DFT results

1. BeHgZnS3 (Imm2): DFT (r2SCAN) lowest zone-center optical phonon frequency (negative if imaginary) 33.19 cm-1, orientation-averaged phonon thermal conductivity at 300 K 3.000 W m-1 K-1, average lattice thermal conductivity of the isotopically pure crystal at 300 K 3.073 W m-1 K-1
2. niobium monosulfide (NbS) (I4_1md): DFT (PBEsol) electronic density of states near the Fermi level (within about 0.2 eV) 0.555 states/eV per atom, mean Fermi velocity ⟨vF⟩ 4.697 10⁵ m/s, direction-averaged Drude plasma frequency 4.997 eV, bare in-plane plasma frequency ωp,ab 5.434 eV, free-carrier plasma energy in the c direction 3.982 eV, direction-averaged resistivity scaling figure of merit (ρ0λ) 10.86 10⁻¹⁶ Ω m²